Calculated properties

indium phosphide, fluorine-on-phosphorus substitution, neutral, F relaxed off-center, resembling a vacancy-interstitial pair by r2SCAN (remark: rough, as an atom is too loosely held to be harmonic) → spring constant for stretching between fluorine and each of the 2 closest indium atoms adjacent to it or to its initial position 3.9 eV/Å², longitudinal spring constant between fluorine and its 3rd nearest indium atom among the neighbors of its relaxed and initial positions -0.2 eV/Å², radial force constant for the 4th shortest F–In contact (counting In atoms neighbouring F or its unrelaxed site) -0.2 eV/Å²